Calculations on tetragonal AgAlTe$_{2}$ (No. 122) with r²SCAN+rVV10 yield an energy of formation of -0.40 eV per atom.
Measurements on ZrB2 (P6/mmm) find a formation enthalpy of -322.59 kJ/mol (298 K). Calculations on AlB2-type ZrB$_{2}$ with r²SCAN yield an energy of formation of -1.06 eV per atom.
Calculations on monoclinic GaAl$_{2}$BN$_{4}$ (No. 7) with r²SCAN yield an energy of formation of -1.25 eV per atom.
With r²SCAN, we obtain for Zr3O (C2/m) an energy of formation of -1.41 eV per atom.
Calculations on monoclinic Cu$_{2}$GeO$_{5}$ (No. 6) with r²SCAN yield an energy of formation of -1.04 eV per atom.
With r²SCAN, we obtain for orthorhombic Nb$_{4}$B (No. 59) an energy of formation of -0.33 eV per atom.
Calculations on hexagonal Ti$_{3}$B$_{4}$C (No. 194) with r²SCAN yield an energy of formation of -1.07 eV per atom.
As measured, FeS2 (Pa-3) has a formation enthalpy of -178.2 kJ/mol (pyrite, 298.15 K). Calculations on pyrite FeS$_{2}$ (No. 205) with r²SCAN yield an energy of formation of -0.51 eV per atom.
Calculations on tetragonal Zr$_{2}$TiBi (No. 140) with r²SCAN yield an energy of formation of -0.32 eV per atom.
With r²SCAN+rVV10, we obtain for cubic Sr$_{2}$TiSiO$_{6}$ (No. 225) an energy of formation of -3.36 eV per atom.
Calculations on BiAl2Se5 (bismuth aluminum selenide) (#1) with r²SCAN+rVV10 yield an energy of formation of -0.71 eV per atom.
Calculations on monoclinic Ca$_{4}$TiO$_{5}$ (No. 12) with r²SCAN+U yield an energy of formation of -3.12 eV per atom.
Calculations on orthorhombic BaTiS$_{3}$ (No. 36) with r²SCANh yield an energy of formation of -1.99 eV per atom.
Calculations on Cu2NiIn (C2/m) (no spin) with r²SCAN yield an energy of formation of -0.09 eV per atom.
Calculations on NdNi2SbO6 (Pnma) with r²SCAN+U+rVV10 yield an energy of formation of -2.10 eV per atom.
Calculations on cubic Co$_{7}$Si (No. 225) with r²SCAN yield an energy of formation of -0.07 eV per atom.
Calculations on Ta2RuAu (P4/mmm) with r²SCAN yield an energy of formation of -0.19 eV per atom.
Calculations on K2Se2O7 (P1) with r²SCAN yield an energy of formation of -1.19 eV per atom.
With r²SCAN, we obtain for rhombohedral Mg$_{14}$AlCr$_{3}$O$_{6}$(CO$_{3}$)$_{14}$ (No. 146) an energy of formation of -2.23 eV per atom.
Calculations on monoclinic ZnMo$_{2}$O$_{7}$ (No. 5) with r²SCAN yield an energy of formation of -1.92 eV per atom.
With r²SCAN+U, we obtain for cubic perovskite LaCuO$_{3}$ an energy of formation of -2.25 eV per atom.
Calculations on Ta7B2 (Pmmm) with r²SCAN yield an energy of formation of -0.39 eV per atom.
With r²SCAN+U, we obtain for monoclinic Ba$_{2}$BiCoO$_{5}$ (No. 14) an energy of formation of -2.09 eV per atom.
With r²SCAN+U+rVV10, we obtain for orthorhombic LiMnSBr (No. 31) an energy of formation of -1.36 eV per atom.
Calculations on LuGaO (P21/c) with r²SCAN yield an energy of formation of -2.30 eV per atom.
With r²SCAN+U, we obtain for BiFe4SbO9 (Pmc21) an energy of formation of -1.61 eV per atom.
With r²SCAN+rVV10, we obtain for monoclinic TiO$_{2}$(CO$_{2}$) (No. 5) an energy of formation of -2.35 eV per atom.
Calculations on BaSrY2S5 (Pbam) with r²SCAN yield an energy of formation of -2.43 eV per atom.
Calculations on hexagonal Nb$_{3}$SbS$_{6}$ (No. 193) with r²SCAN+rVV10 yield an energy of formation of -1.06 eV per atom.
Calculations on Al3NbO6 (Cmcm) (no spin) with r²SCAN yield an energy of formation of -3.07 eV per atom.
Calculations on monoclinic Mg$_{3}$AgSb$_{3}$ (No. 11) with r²SCAN+rVV10 yield an energy of formation of -0.20 eV per atom.
Calculations on monoclinic MgTaO (No. 8) (no spin) with r²SCAN yield an energy of formation of -1.89 eV per atom.